First-principles data

crystal	case	functional	remark	result
clean m-HfO2(-111)	N atom (in C9H24HfN3; bonded to 2 C and Hf, and to Hf of the surface; one of 2 alike) of the adsorbed product of the step Hf(NEtMe)4 → Hf(NEtMe)3* + NEtMe*, θ = 0.76 nm⁻²	r2SCAN ΔSCF on r2SCAN+rVV10 geometries	its lab check passed, but had no case like this; the product may have lower forms	core-level N 1s binding energy (from the vacuum level of the adsorbate-free surface, calibrated to one measured line) 403.28 eV
wurtzite GaN	(0001) film at -1% biaxial strain	r2SCAN+rVV10	the same calculation in HSE06 missed its lab check	computed band gap 2.4 eV
a free-standing (111) film of 10 cation layers cut from polar orthorhombic (Pca21) ZrO2	polar axis c, with 4 H2O taken up on each face and 1 × (H⁺ taken off on the positive face and H⁺ added on the negative face) per 46 Å² cell	r2SCAN on r2SCAN+rVV10 geometries	not checked against measurements	surface energy (mean of both faces, relative to the crystal and free H2O at 0 K) -0.3 J/m²; energy relative to the bulk monoclinic (P21/c) phase and free H2O at 0 K 1.7 meV per cation; energy of the crystal that it was cut from relative to the bulk monoclinic (P21/c) phase 50.0 meV per cation; energy change from the bare film (per cell, taking up H2O, negative if favorable) -10.432 eV
surface reaction CCHCHCHCC_ads → CCHCHCHC_ads + C_ads at the Al/Sc-terminated (111) surface of Al3Sc	-	RPBE//rev-vdW-DF2	-	activation barrier from the adsorbed reactant 0.96 eV
otherwise bare Si0.25Ge0.75(001)-2×1	reaction H* + H* → H2(g) (recombinative desorption) at neighbouring atoms of two dimers in one row (Si-H and Si-H), A = 2.51 nm² per surface cell	r2SCAN+rVV10	one random arrangement of the alloy	zero-point correction to the activation barrier -0.11 eV; zero-point correction to the reaction energy (to the separated products) -0.16 eV
clean GaAs(110) surface	reaction SiH4(g) → SiH3* + H* (dissociative adsorption; SiH3 goes to the As atom and H to the Ga atom) at two bonded surface atoms (bare Ga and bare As), A = 1.35 nm² per surface cell	r2SCAN+rVV10	-	Si-As distance at the transition state (a bond that the reaction forms) 2.67 Å; H-Ga distance at the transition state (a bond that the reaction forms) 1.68 Å; Si-H distance at the transition state (a bond that the reaction breaks) 1.75 Å; lower bound on the transition state's imaginary frequency 232 cm-1
gaseous Cu(EtCp)2	-	PBE0-D3(BJ)	-	shortest Cu-C distance (centre to ligand) 2.029 Å; longest Cu-C distance (centre to ligand) 3.051 Å; intrinsic atomic orbital charge on the central Cu 1.05 e; Bader charge on the central Cu 0.67 e
the gas-phase dissociative electron attachment e⁻ + SO2I2 → SOI2 + O⁻	-	ωB97M-V//ωB97X-D3(BJ)	not checked against measurements	thermochemical threshold energy at 0 K 2.52 eV
non-crystalline SiO2 with 4.1 surface OH groups per square nanometer	reaction O-H* + Hf(NMe2)4 → O-Hf(NMe2)3* + HNMe2 (Hf(NMe2)4 = tetrakis(dimethylamido)hafnium) at a full inhibitor layer of (3-aminopropyl)triethoxysilane (bound by APTES + H* → SiC7H18NO2* + C2H6O; 1.4 per nm²), less one molecule per cell,, A = 1.45 nm² per cell	rev-vdW-DF2//r2SCAN+rVV10	not checked against measurements; from a constrained structure, not a true saddle; one patch of a glass that a learned potential made; the slab has a lower form	transition-state energy (relative to the separated reactants) -0.97 eV
an adlayer of OH on N-terminated ε-TaN(10-11)	1.12 nm² cell	optB88-vdW//rev-vdW-DF2	not checked against measurements; the surface itself rearranges; at best metastable in rev-vdW-DF2; a forced packing, past saturation	mean formation energy per adsorbate (14.3 per nm², against H2O(g) and H2(g)) -0.97 eV
InGaZnO4 (amorphous)	Zn atom (bonded to 5 O; 3.64 Å from the defect) at interstitial H (charge -1; as a hydroxyl; nearest metals Zn at 2.4 Å, Zn at 2.5 Å, Ga at 2.5 Å, Ga at 2.5 Å and In at 2.8 Å)	HSE06 on r2SCAN geometries	such values missed their lab check; a learned potential made the glass; metals trap two of the electrons, and in HSE06 such forms are almost never as stable as charge +1	quadrupole coupling C_Q of ⁶⁷Zn 31.3 MHz
Co at the Σ = 9 (114)[1-10] symmetric tilt grain boundary in bcc W	on W sites, solute coverage 2.35 atoms/nm²	PBEsol	the functionals differ on the solute's moment	magnetic moment of the Co solute 0.00 μB
C solute atom at a CSL interface of Ir(111) and Ti(0001)	one impurity atom per 1.02 nm², near-coincidence match of 16:13 surface cells, in-plane rotation 13.9°, misfit accommodated by straining the titanium 2.7% and 2.7%	RPBE	the same calculation in r2SCAN missed its lab check; an idealized interface, with no sites tried inside the Ti; the interface's composition is only metastable; a lower structure may exist; the conductor would break within itself first	Rice-Wang change in the work of separation per solute atom (negative if embrittling) (solute on the Ir fracture surface) -0.09 eV
Ge dangling bond (backed by two Ge and one O) with B in place of the Ge near the interface of Al2O3 on Ge(001)	0.8 Å beneath the top (001) surface of Ge in contact with Al2O3, interface 1	r2SCAN	one site in one model; shallow levels aren't counted; the defect moves or rebonds away from this site	stable charge with the Fermi level at the VBM of Ge 0.00 e; stable charge with the Fermi level at the CBM of Ge -1 e
non-crystalline Al2O3 with 7.2 surface OH groups per square nanometer	reaction [C2H3O2]* + Hf(NMe2)4 → NMe2* + [C2H3O2]Hf(NMe2)3* (Hf(NMe2)4 = tetrakis(dimethylamido)hafnium) at a full inhibitor layer of acetic acid (bound by AcOH + OH* → C2H3O2* + H2O; 5.4 per nm²), less one molecule per cell,, A = 1.11 nm² per cell	optB88-vdW//r2SCAN+rVV10	not checked against measurements; in the adsorbed product the ligand only bridges to the surface; one patch of a glass that a learned potential made; the reference layer relaxed to a lower form; the slab has a lower form	reaction energy (from the separated reactants to the adsorbed products) -0.99 eV
free-standing 2H-MoSe2 monolayer with an adsorbed Au atom	-	r2SCAN+rVV10	not checked against measurements	formation energy when neutral (from fcc Au) 2.78 eV